Task: estimate the DFT (PBEsol) result for Ca6LaSr3Ba2 (I4mm, #107).
Answer: formation energy from the elements 0.05 eV per atom

Task: estimate the DFT (PBEsol) result for InAuI4 (I-4, #82).
Answer: formation energy from the elements -0.49 eV per atom

Q: What does DFT-LDA give for Ag2Sr2Se3 (C2/m, #12) (remark: doubtful: it includes the strain energy of another functional's geometry)?
A: The formation energy from the elements is -1.17 eV per atom.

Task: estimate the r2SCAN+rVV10 result for Sc3SiC (Pm-3m).
Answer: formation energy from the elements -0.83 eV per atom

Q: What does r2SCAN+SOC give for Al2CuV (P4/mmm, #123)?
A: The formation energy from the elements is -0.30 eV per atom.

Task: estimate the SCAN+rVV10 result for Ga2Ca2O5 (Fmmm, #69).
Answer: formation energy from the elements -2.69 eV per atom

Task: estimate the r2SCAN+rVV10 result for SnPbMg2Se4 (Pmm2, #25).
Answer: formation energy from the elements -0.96 eV per atom

Q: What does PBEsol+D3(BJ) give for Sn3In5Au2 (P1, #1) (remark: doubtful: it includes the strain energy of another functional's geometry)?
A: The formation energy from the elements is -0.12 eV per atom.

Q: What does DFT (PBEsol) give for AlCd4 (Immm, #71)?
A: The formation energy from the elements is 0.07 eV per atom.

Q: What does PET-OMAD-S+D3(BJ) (machine-learned potential) give for Hg2CdMgS4 (P3m1, #156)?
A: The formation energy from the elements is -0.66 eV per atom.

Task: estimate the DFT-LDA result for Ru2YGe2 (I4/mmm, #139).
Answer: formation energy from the elements -0.67 eV per atom

Q: What does r2SCAN meta-GGA give for Ti5Sc (P-62m, #189)?
A: The formation energy from the elements is 0.03 eV per atom.

Q: What does DFT (PBEsol) give for Ni5Sc (Cmmm, #65)?
A: The formation energy from the elements is -0.24 eV per atom.

Task: estimate the PET-OMat-S (machine-learned potential) result for BeCsBr3 (C2/m, #12).
Answer: formation energy from the elements -1.54 eV per atom

Task: estimate the DFT (PBEsol) result for AuPt2Sc3 (P4/mmm, #123).
Answer: formation energy from the elements -1.09 eV per atom

Task: estimate the PET-MAD-S 1.6 (machine-learned potential) result for Sn2NbTe6 (C2/m) (remark: doubtful: it includes the strain energy of another functional's geometry).
Answer: formation energy from the elements -0.25 eV per atom

Q: What does DFT (PBEsol) give for LaYO2 (R-3m)?
A: The formation energy from the elements is -2.92 eV per atom.

Task: estimate the PET-OMat-S (machine-learned potential) result for InKRb2I2Br2 (P2/m, #10).
Answer: formation energy from the elements -1.46 eV per atom

Task: estimate the DFT (PBEsol) result for Li2BF5 (I41/amd).
Answer: formation energy from the elements -2.95 eV per atom

Q: What does DFT (PBEsol) give for Al5Sb3Se3 (Pmm2, #25)?
A: The formation energy from the elements is -0.39 eV per atom.

Task: estimate the r2SCAN+rVV10 result for AlZr2Cd (P4/mmm, #123) (remark: doubtful: it includes the strain energy of another functional's geometry).
Answer: formation energy from the elements -0.35 eV per atom

Task: estimate the PET-MAD-S 1.6 (machine-learned potential) result for AlZn3 (Cmmm, #65).
Answer: formation energy from the elements 0.02 eV per atom

Task: estimate the DFT (PBEsol) result for Al5Ga2P4Sb3 (R3m, #160).
Answer: formation energy from the elements -0.28 eV per atom

Q: What does DFT (PBEsol) give for Zn2Pt2Rh2NbTa (C222, #21)?
A: The formation energy from the elements is -0.60 eV per atom.

Task: estimate the rev-vdW-DF2 result for Mo2Sn2PtS10 (P-3m1) (remark: doubtful: it includes the strain energy of another functional's geometry).
Answer: formation energy from the elements -0.53 eV per atom

Task: estimate the DFT (PBEsol) result for In2Lu6O (Fm-3m, #225).
Answer: formation energy from the elements -0.88 eV per atom

Task: estimate the SOGGA11 result for Mo3W2Ru (P4/mmm).
Answer: formation energy from the elements 0.11 eV per atom

Task: estimate the MACE-MPA-0 (machine-learned potential) result for CuHgBa2 (R3m, #160).
Answer: formation energy from the elements -0.22 eV per atom

Task: estimate the MACE-MPA-0 (machine-learned potential) result for Cu3AuLi2 (P4/mmm, #123).
Answer: formation energy from the elements -0.04 eV per atom

Q: What does HSE06 hybrid DFT give for NbScSr2O6 (R-3, #148)?
A: The formation energy from the elements is -3.25 eV per atom.

Q: What does HSE06 hybrid DFT give for YGdMg10 (C2/m, #12)?
A: The formation energy from the elements is -0.06 eV per atom.

Task: estimate the r2SCAN+D3(BJ)+SOC result for KHg2AlS4 (I222).
Answer: formation energy from the elements -0.93 eV per atom